[EAM (force field)] Co5Ni3Pt2 (#38): average volume per atom = 12 A^3/atom
[rev-vdW-DF2] ZrTiTe4 (P2/m), +1.2% biaxial strain in the (100) plane: average volume per atom = 29 A^3/atom
[HSE06 hybrid DFT] Zr2OsCo (#166), +3% equibiaxial strain in (110) (remark: not the ground state): calculated electronic band gap = 0.0 eV
[DFT (PBEsol)] Sc3CoPt2 (P4/mmm), +1.5% biaxial strain in the (001) plane: strain perpendicular to the (001) plane = -1.762 %